{"compound": "amorphous form of InGaZnO4", "system": "Ga atom (bonded to 4 O; 2.57 Å from the defect) at interstitial H (charge +1; as a hydroxyl; nearest metals In at 2.5 Å, Ga at 2.6 Å, Ga at 2.7 Å, Zn at 2.7 Å and In at 3.0 Å)", "method": "DFT-r2SCAN", "remark": "not checked against measurements; a learned potential made the glass; without the cell's charged background, about 0.2 eV higher per unit of positive charge; with the core hole its sign may differ", "initial-state Ga 1s binding-energy shift (relative to its element's mean in the defect-free film) [eV]": -0.18, "initial-state Ga 1s binding-energy shift (relative to the same atom without the defect) [eV]": 0.13}
{"compound": "amorphous In-Ga-Zn-O (In:Ga:Zn = 2:2:1)", "system": "Ga atom (bonded to 4 O; 3.14 Å from the defect) at interstitial H (charge +1; as a hydroxyl; nearest metals Ga at 2.4 Å, Ga at 2.4 Å, In at 2.9 Å, In at 3.1 Å and Ga at 3.1 Å)", "method": "DFT-r2SCAN", "remark": "not checked against measurements; a learned potential made the glass; without the cell's charged background, about 0.2 eV higher per unit of positive charge; with the core hole its sign may differ", "initial-state Ga 1s binding-energy shift (relative to its element's mean in the defect-free film) [eV]": 0.23, "initial-state Ga 1s binding-energy shift (relative to the same atom without the defect) [eV]": 0.09}
{"compound": "amorphous form of Ga2O3", "system": "Ga atom (bonded to 4 O and 1 H; to 4 O without the defect; 1.66 Å from the defect) at an O vacancy holding one H (charge -1; as H on metal; the missing O was bonded to 3 Ga; nearest metals Ga at 1.7 Å, Ga at 1.8 Å, Ga at 2.5 Å, Ga at 3.0 Å and Ga at 3.7 Å)", "method": "DFT-r2SCAN", "remark": "not checked against measurements; a learned potential made the glass; metals trap two of the electrons, and in HSE06 such forms are almost never as stable as charge +1; without the cell's charged background, about 0.2 eV higher per unit of positive charge; with the core hole its sign may differ", "initial-state Ga 1s binding-energy shift (relative to its element's mean in the defect-free film) [eV]": 0.24, "initial-state Ga 1s binding-energy shift (relative to the same atom without the defect) [eV]": -0.01}
{"compound": "a-In-Ga-O (cation ratio In:Ga = 3:1)", "system": "Ga atom (bonded to 5 O; 2.67 Å from the defect) at an O vacancy holding one H (charge +1; as H on metal; the missing O was bonded to 1 In and 2 Ga; nearest metals Ga at 2.1 Å, In at 2.3 Å, Ga at 2.7 Å, Ga at 3.3 Å and In at 3.5 Å)", "method": "DFT-r2SCAN", "remark": "not checked against measurements; a learned potential made the glass; without the cell's charged background, about 0.2 eV higher per unit of positive charge; with the core hole its sign may differ", "initial-state Ga 1s binding-energy shift (relative to its element's mean in the defect-free film) [eV]": -0.10, "initial-state Ga 1s binding-energy shift (relative to the same atom without the defect) [eV]": 0.22}
{"compound": "amorphous In-Ga-Zn oxide (In:Ga:Zn = 1:2:1)", "system": "Ga atom (bonded to 4 O; to 5 O without the defect; 3.60 Å from the defect) at interstitial H (charge -1; as a hydroxyl; nearest metals Zn at 2.5 Å, Zn at 2.5 Å, Zn at 2.5 Å, Ga at 3.2 Å and Ga at 3.2 Å)", "method": "DFT-r2SCAN", "remark": "not checked against measurements; a learned potential made the glass; metals trap two of the electrons, and in HSE06 such forms are almost never as stable as charge +1; includes a lasting rearrangement of the glass; without the cell's charged background, about 0.2 eV higher per unit of positive charge; with the core hole its sign may differ", "initial-state Ga 1s binding-energy shift (relative to its element's mean in the defect-free film) [eV]": 0.60, "initial-state Ga 1s binding-energy shift (relative to the same atom without the defect) [eV]": 0.13}
{"compound": "a-Ga-Zn-O (cation ratio Ga:Zn = 5:1)", "system": "Ga atom (neighbours O at 1.85, 1.86 and 1.88 Å; H at 1.69 and 1.76 Å; nearest metal Ga at 2.86 Å; 1.64 Å from the defect) at an O vacancy holding two H (charge 0; as two H on metals; the missing O was bonded to 3 Ga; nearest metals Ga at 1.6 Å, Ga at 2.0 Å, Ga at 2.1 Å, Ga at 3.5 Å and Ga at 3.5 Å)", "method": "DFT-r2SCAN", "remark": "not checked against measurements; a learned potential made the glass; with the core hole its sign may differ", "initial-state Ga 1s binding-energy shift (relative to its element's mean in the defect-free film) [eV]": 0.47, "initial-state Ga 1s binding-energy shift (relative to the same atom without the defect) [eV]": 0.48}